monoclinic Sb2OSe2 (C2/m) by r²SCAN+D4 -> exfoliation energy 22.2 meV/Å², exfoliation energy without the dispersion term 9.76 meV/Å²
Y2WO6 (P2/c), (001) surface by r2SCAN -> surface energy 1.14 J/m²